Calculated properties

crystal	space group	case	functional	remark	result
TiCu2Te3	C2/m	Va(Cu), site 4i at 0.29 0 0.57	HSE06	-	(0/1-) acceptor level above the valence band 0.01 eV; (0/1-) acceptor level below the conduction band 0.38 eV
monoclinic hafnium oxide	-	Sr(Hf)–F(O) pair	r2SCAN	-	E(d = 3.57 Å) − E(nearest pair) for q = -1 (lowest found) 0.56 eV; E(d = 3.73 Å) − E(nearest pair) for q = -1 (lowest found) 0.68 eV; E(d = 3.92 Å) − E(nearest pair) for q = -1 (lowest found) 0.61 eV; E(d = 4.28 Å) − E(nearest pair) for q = -1 (lowest found) 0.65 eV; E(d = 4.52 Å) − E(nearest pair) for q = -1 (lowest found) 0.63 eV; E(d = 4.77 Å) − E(nearest pair) for q = -1 (lowest found) 0.60 eV
(010) Ga2Mg2SrN4 surface	Cm	top layer Ga2Mg2SrN4, then Ga2Mg2SrN4	r2SCAN	-	outward relaxation of surface Sr atoms relative to the slab center -0.22 Å; outward relaxation of surface Mg atoms relative to the slab center 0.07 Å
Sc4C3	I-43d	interstitial Sc	r2SCAN with HSE06 band edges	further charges may be stable	luminescence band width at 300 K for capture of an electron by the defect with charge +2 0.23 eV
defect chalcopyrite Al2HgSe4	-	Va(Se)	r2SCAN with HSE06 band edges	-	number of unpaired electrons (q = +2) 0.00; number of unpaired electrons (q = 0) 0.00; number of unpaired electrons (q = -1) 1
zinc-blende ZnS	-	Cr(i) diffusion, q = +1, unpaired electrons: 5	RPA+ on HSE06's orbitals	this method missed its lab check	ΔE_m for three-dimensional migration 0.58 eV
β-gallium oxide	C2/m	S(O)	r2SCAN	-	metastable (3+/2+) triple donor level above the valence band -0.20 eV; metastable (2+/1+) double donor level above the valence band 0.90 eV; metastable (1+/0) donor level above the valence band 0.38 eV
RbAuBr4	P21/c	Au vacancy	r2SCAN+rVV10 with HSE06 band edges	-	number of unpaired electrons (q = +1) 0.00; number of unpaired electrons (q = 0) 1; number of unpaired electrons (q = -1) 0.00